Computed values

Crystal & Symmetry & System & Functional & Remark & Result \\
\hline
4H-SiC & - & Li incorporated on the Si sublattice ($\mathrm{Li_{Si}}$), 4H polytype, quasi-cubic Si site, charge q = 0, spin moment 3 μ$_B$, defect density 1 × 10²⁰ cm⁻³, orientational average & r2SCAN + T-matrix and Boltzmann transport & this method missed its lab check; leaves out scattering by the defect's spin or reorientation; the change in the bonds probably reaches beyond the atoms calculated & LTC at 300 K with the defect modelled solely by its mass difference ΔM 360 W/m·K; κ$_L$ (300 K, defect IFC perturbation only) 173 W/m·K \\
AlN & - & orientationally averaged & r2SCAN + Boltzmann transport (3- and 4-phonon scattering) & only informally compared with measurements & phonon thermal conductivity of the isotopically pure crystal at 300 K 345 W/m·K \\
ZnInGaO$_4$ & R3m & Sb incorporated on the Zn sublattice ($\mathrm{Sb_{Zn}}$), ordered approximant, net defect charge +3 e, 1×10²⁶ defects/m³, e-ph scattering omitted & r2SCAN + T-matrix and Boltzmann transport & this method missed its lab check on dopants that give free carriers; the defect's scattering is probably a little low; the real, disordered material conducts heat much less well & κ$_L$ (⊥ c, 300 K) 19.6 W/m·K; c-axis lattice thermal conductivity κ$_L$ at 300 K 15.2 W/m·K \\